Simulation summary

| Formula | Case | Functional | Remark | Oxygen-17 quadrupolar coupling C_Q [MHz] |
|---|---|---|---|---|
| low-density amorphous InGaZnO<sub>4</sub> (5.53 g/cm³) | O atom (bonded to 1 Ga and 2 Zn; 3.42 Å from the defect) at interstitial H (charge +1; as a hydroxyl; nearest metals In at 2.6 Å, Zn at 2.7 Å, In at 2.8 Å, Ga at 3.0 Å and In at 3.1 Å) | HSE06 on r2SCAN geometries | such values missed their lab check; a learned potential made the glass | 3.86 |